Calculated properties

When a free-standing HfO$_2$ slab (parent phase: monoclinic P21/c, orientation: ($\bar{1}$11), cation layers: 6) (with 2 H2O taken up on each face, doped with 2 N for O and 1 O vacancy per 44 Å² cell, dopants in the middle layers) is calculated with r²SCAN+rVV10 (remark: not checked against measurements), the nitrogen doping energy ΔE for film + NH$_3$ → doped film + H$_2$O is 3.388 eV per N.